SiTeS (Ima2)
functional: r2SCAN+D4
CBM effective mass: 0.55 m_e

ZnSiN2 (I-42d)
functional: DFT (PBEsol)
incompressibility: 211 GPa